RPBE//r²SCAN+rVV10 predicts that the reaction O-H* + Ni(dmap)2 → O-Ni(dmap)* + Hdmap (first ligand exchange; dmap = 1-dimethylamino-2-propoxo) on hydroxylated α-cristobalite SiO₂(101) with 4.9 single silanols per nm² (1.63 nm² cell) (remark: not checked against measurements) has an adsorption energy before reaction (negative if bound) of -0.23 eV, a reaction energy from separated reactants to separated products of 0.28 eV, a ΔE_rxn from the separated reactants to the separated products, at the most favourable site found of 0.38 eV, a pre-desorption reaction energy, from separated reactants to adsorbed products of 0.52 eV and an E_des (product) of -0.24 eV.
rev-vdW-DF2 predicts that an ordered monolayer of the amine C4H11N (R-NH2 → RNH2*, R = butyl) on bare AlN(10-10) (4.32 molecules per nm², 2 per cell) (remark: this kind of calculation missed its lab check; such changes were mostly too negative; protons moved, so the layer isn't quite the equation's product) has a work function shift ΔΦ on coating (vacuum-level step, excluding band bending) of -0.40 eV.
r²SCAN gives substitutional chromium on the titanium site in Si₂Ti (No. 70) (remark: not checked against measurements) a solution energy of Cr relative to bulk Cr and bulk Ti of 1.29 eV.
PBEsol predicts that NbOI₂-type TaOClI monolayer, Cl/I bridge-ordered, metals dimerized across Cl (in a form with no polar shift, on its own relaxed lattice) (remark: not checked against measurements; it has no polar well) has a ΔE relative to the polar phase of 0.0 meV per 8-atom cell.
r²SCAN gives Pb on Y's site in YAl3N4 (Cm) (an ordered alloy) (remark: this charge state isn't settled) a Bader charge on Pb for defect charge state q = +1 of 1.52 e and a Bader charge on Pb for defect charge state q = -1 of 0.88 e.
PBEsol on r²SCAN geometries predicts that an extra Ta atom in amorphous SiO2 (charge +1, Fermi level at mid-gap, mean over cells' lowest sites) (remark: not checked against measurements; a learned potential made the glass) has a solution energy referenced to bulk Ta of 3.49 eV and a solution energy (atomic Ta reference) of -5.44 eV.
r²SCAN+rVV10 gives a polar orthorhombic Hf₀.₅Zr₀.₅O₂(111) thin film (space group Pca2_1) with iridium (111) top and bottom electrodes shorted together (6 cation planes thick, ordered alloy, fcc Ir strained to fit the film, abrupt single-domain model, polarization counted from cubic fluorite, with 1/2 O removed for each outermost cation at its top interface, polarized toward the top interface) (remark: not checked against measurements) an out-of-plane E-field in the film (negative if depolarizing) of -0.7 MV/cm.
r²SCAN+rVV10//rev-vdW-DF2 predicts that the reaction CH3C(C)NH* → CH3CNH* + C* on Pt(111) (remark: the same calculation in rev-vdW-DF2 missed its lab check) has an activation barrier relative to the adsorbed reactant of 0.91 eV.